thermal ALD of Ir on Ir(111) from IrH(CO)4, then N2H4 (doses: 10 Pa for 2 s then 100 Pa for 10 s, with 5 s purges) was studied in a mean-field microkinetic model on r2SCAN+rVV10//rev-vdW-DF2 (worse than guessing on published processes) (remark: this model missed its lab check; the model has no sink for the precursor's carbon, so any that stays limits growth), where its ALD window lower temperature limit, 50–400 °C scan equals 100 °C. the gas-phase dissociative ionization e⁻ + MoMe(CO) → MoMe + CO⁺ + 2 e⁻ was studied in CCSD(T)//ωB97X-D3(BJ) (remark: not checked against measurements), where its thermochemical threshold Eth(0 K) equals 14.92 eV. Within r2SCAN ΔSCF, a Zn atom (neighbours O at 1.97, 2.03, 2.06 and 2.16 Å; H at 1.71 Å; nearest metal In at 2.99 Å; 1.71 Å from the defect) at interstitial H (charge -1; as H on metal; nearest metals Zn at 1.7 Å, In at 1.8 Å, Zn at 2.9 Å, In at 3.2 Å and Ga at 3.3 Å) in InGaZnO4 in a low-density amorphous state at 4.75 g/cm³ (remark: not checked against measurements; a learned potential made the glass; usually not the lowest form at this charge; without the cell's charged background, about 0.2 eV higher per unit of positive charge) is found to have a Zn 2p binding energy relative to the average for zinc in the defect-free film of -0.23 eV. Within ωB97M-V//r2SCAN+rVV10, methoxo(methyl)bis(methylcyclopentadienyl)hafnium adsorbed on a full inhibitor layer of bis(dimethylamino)dimethylsilane (bound by SiMe2(NMe2)2 + H* → SiC4H12N* + C2H7N; 2.1 per nm²), less one molecule per cell, on amorphous SiO2 surface bearing 4.1 OH groups per nm² (1.45 nm² cell) (remark: not checked against measurements; one patch of a glass that a learned potential made; the reference layer relaxed to a lower form; the slab has a lower form) is found to have an adsorption energy of the intact molecule, negative when bound of -1.05 eV.